- rock-salt manganese telluride: r2SCAN+rVV10 net magnetization 0.00 Bohr magnetons per atom
- Li2PtGa (space group F-43m): r²SCAN rigidity modulus 37 GPa, modulus of elasticity 97 GPa
- CaCdSi2P4 (space group I-4): r2SCANh formation energy from the elements -0.49 eV/atom
- Ti8ON3 (space group C2/m), (11-1) surface: r²SCAN surface energy per unit area 1.89 J m⁻²